Simulation summary

compound & symmetry & functional & result \\
\hline
Au2ZnSnTe4 & I-42m & optB88-vdW & density of states within about 0.2 eV of the Fermi level 0.194 states/eV per atom \\
CaRh2GaGe & I4mm & PBEsol & density of states within about 0.2 eV of the Fermi level 0.412 states/eV per atom; shear modulus (Hill average) 50.31 GPa; Young's modulus (Hill average) 131.0 GPa; elastic constant C11 169.3 GPa; elastic constant C12 85.04 GPa; elastic constant C13 79.68 GPa \\